Computed values

Crystal	Space group	Case	Functional	Remark	Electronic density of states near the Fermi level (within about 0.2 eV) [states/eV per atom]
hexagonal Al3Pd2Sc3Si(10-10) slab	P-62m	12.2 Å thick film	HSE06 hybrid DFT	-	0.314
Au3Cu	-	(0001) film, about 12 Å thick ({0001} on the underlying hexagonal axes)	vdW-DF3-opt2	doubtful	0.322
RuIr5Ga4	P4/mmm	(110) surface, 8.0 Å film	r²SCAN+SOC	-	0.613
orthorhombic AgBiIn(100) slab	Immm	8.3 Å thick film	MS1	doubtful	0.418
monoclinic strontium mononitride	C2/m	-	TM	-	0.501
Cu2P	-	(111) thin film, about 12 Å thick, with iridium in place of the outermost copper	HLE17	-	0.485
Ba4Mg3Ag	P4/mmm	(110) surface, 14.8 Å film	DFT-LDA	-	0.853
orthorhombic La3PSe2	Immm	-	OFR2	-	0.473
Y3FeAl3Sn2	P-62m	(10-10) surface, 12.4 Å film	HSE06 hybrid DFT	-	0.254
orthorhombic HfMo6Ta5(001) slab	Immm	6.8 Å thick film	r2SCAN meta-GGA	-	0.991
tetragonal Nb3Se2	I4/mmm	2D sheet, 2L	r2SCAN meta-GGA	-	0.355
tetragonal IrTa(110) slab	I41/amd	9.6 Å thick film	DFT (PBEsol)	-	0.730